With SevenNet-l3i5 (machine-learned potential), we obtain for Cs2SrPb2Se4 in C2/m (-1.5% biaxial strain in the (001) plane) a cell volume per atom of 38.2 A^3/atom.